Compound  Symmetry  System  Functional  Remark  Result
amorphous In-Zn oxide (In:Zn = 1:2)  -  In atom (neighbours O at 2.11, 2.14, 2.14, 2.17 and 2.27 Å; H at 2.18 Å; nearest metal Zn at 3.03 Å; 2.18 Å from the defect) at interstitial H (charge 0; as H on metal; nearest metals Zn at 1.7 Å, In at 2.2 Å, Zn at 2.3 Å, Zn at 2.7 Å and In at 3.2 Å)  LAK on r2SCAN geometries  a learned potential made the glass; the structure isn't a minimum in HSE06; this form is never the stable one in HSE06  s-orbital spin population in the atom's PAW sphere -0.005 electrons; p-projected spin density integrated over the atomic PAW sphere -0.005 electrons; net spin of d character in the atom's projector augmented-wave sphere 0.006 electrons
one ruthenium atom incorporated on the aluminum sublattice of CoAl at 4.1 Å below the Al/Co-terminated (110) face  -  -  r2SCAN+rVV10 on rescaled rev-vdW-DF2 geometries  the same calculation in rev-vdW-DF2 missed its lab check on pure metals; the slab may have a lower magnetic state; magnetic, but relaxed without spin  E<sub>sub</sub> (Ru replacing Al, solid Ru and Al as references) 3.08 eV
AlAu  P2<sub>1</sub>/m, no. 11  vacancy-mediated Au self-diffusion jump, 2.96 Å jump with fractional vector 0.38, -0.5, 0.04, from the 2e Au site whose nearest neighbor is Al at 2.61 Å to an equivalent one, cell with β = 92°  LAK + a wind-force scattering model  the same calculation in r2SCAN missed its lab check  wind effective valence times resistivity, K, with the current parallel to the atomic jump (negative sign for a wind force along the electron flow) -265 μΩ-cm
amorphous ternary oxide containing indium and zinc in a mole ratio of 1 to 1  -  O atom (bonded to 3 In and 1 Zn; 2.60 Å from the defect) at an O vacancy holding two H (charge +2; as one H on metal and a hydroxyl; the missing O was bonded to 4 In; nearest metals In at 1.9 Å, In at 2.2 Å, In at 2.3 Å, In at 2.3 Å and Zn at 3.5 Å)  r²SCAN  not checked against measurements; a learned potential made the glass; without the cell's charged background, about 0.2 eV higher per unit of positive charge; with the core hole its sign may differ  O 1s BE shift (initial state only) vs. mean O BE of the defect-free film 0.43 eV; O 1s binding energy shift without final-state effects, relative to the same atom in the absence of the defect 0.19 eV